First-principles data

Ca1 O3 Sn1 (Pnma, #62), O self-interstitial (O_i), Δμ at the growth limit of lowest defect ΔH_f / r2SCAN with HSE06 band edges / formation energy with Fermi level at valence band top (charge +2) 1.08 eV
O6 Sc2 Te1 (P42/mnm, #136), Mg at the Sc position (Mg_Sc), Δμ at the growth limit of lowest defect ΔH_f / r2SCAN with HSE06 band edges (remark: further charges may be stable) / formation energy with Fermi level at valence band top (charge +1) 2.57 eV